Computed values

Crystal & Symmetry & Functional & Remark & Result \\
\hline
Se$_3$SmYb & Cmcm & r2SCAN+rVV10 & - & elastic constant C$_{44}$ 19.0 GPa; elastic constant C$_{55}$ 27.6 GPa; elastic constant C$_{66}$ 29.5 GPa \\
AuBaSr & I4mm & r2SCAN+rVV10 & - & Ba 5p PDOS per atom integrated over occupied states 6.0; normalized first moment of the occupied Ba 5p projected density of states about E$_F$ -14.39 eV; Au 5d PDOS per atom integrated over occupied states 9.8; normalized first moment of the occupied Au 5d projected density of states about E$_F$ -4.64 eV \\
Br$_2$H$_5$N & Imm2 & r2SCAN+rVV10 & - & heat of formation -0.51 eV/atom \\
Li3CoMnO6 & C2 & r2SCAN+U & - & valence band effective density of states N$_v$ at 300 K 9e+19 cm^-3; spacing between the uppermost valence band and the next one of like spin 0.31 eV; energy distance to the opposite-spin VBM 0.49 eV \\
Ba$_4$Ir$_3$O$_{12}$Ta & R$\bar{3}$m & DFT-r2SCAN & - & first-order pressure coefficient of the electronic gap 12.6 meV/GPa; calculated hydrostatic deformation potential of the gap (dE_g/dlnV) -1.83 eV; calculated direct band gap deformation potential ∂E$_g$,dir/∂ln V -2.74 eV; modulus of hydrostatic compression 146 GPa \\
Mg$_2$Si$_2$Zn & P$\bar{1}$ & DFT-r2SCAN & - & interband part of Im ε(ω) at a photon energy of 0.5 eV 24; interband part of Im ε(ω) at a photon energy of 0.75 eV 28; interband part of Im ε(ω) at a photon energy of 1 eV 19; interband part of Im ε(ω) at a photon energy of 1.25 eV 18; interband part of Im ε(ω) at a photon energy of 1.5 eV 19; interband part of Im ε(ω) at a photon energy of 2 eV 28 \\
Ba4Zn6F19 & I23 & DFT-r2SCAN & metallic, and in good metals electrons carry most of the heat & bulk modulus divided by modulus of rigidity 2.26; longitudinal elastic wave velocity (v$_l$) 4.46 km s⁻¹; transverse speed of sound 2.35 km s⁻¹; average sound velocity 2.63 km s⁻¹; Debye temperature θ$_D$ 320 K; κ$_{ph}$,min 0.85 W/m-K \\
Ga$_3$La$_3$Rh$_2$ & C2/m & DFT-r2SCAN & - & Re(ε) at 633 nm -3.7; imaginary permittivity ε″ at 633 nm 21 \\
wurtz-stannite Ag$_2$CdS$_4$Sn & - & r2SCAN+rVV10 & - & elastic constant C$_{11}$ 76.3 GPa; elastic constant C$_{12}$ 47.9 GPa; elastic constant C$_{13}$ 43.6 GPa; elastic constant C$_{22}$ 75.5 GPa; elastic constant C$_{23}$ 50.5 GPa; elastic constant C$_{33}$ 95.1 GPa \\
Cs2SrAs2O7 & C2/c & DFT-r2SCAN & - & E(VB) − E(VB−1) 0.00 eV \\
C$_{10}$H$_{10}$FNO$_3$S & P$\bar{1}$ & r2SCAN+rVV10 & - & size of the S NMR quadrupolar coupling C$_Q$ 33.5 MHz; highest-frequency S NQR line 17.2 MHz; EFG V$_{zz}$ (F) 27.7 ×10²¹ V/m²; electric field gradient asymmetry η at the fluorine nucleus 0.15 \\
CaLa$_2$MgRu & P4/mmm & DFT-r2SCAN & - & ⟨q$_{Bader}$⟩(Ca) 0.84 e; ⟨q$_{Bader}$⟩(La) 0.72 e; ⟨q$_{Bader}$⟩(Mg) 0.88 e; ⟨q$_{Bader}$⟩(Ru) -2.97 e \\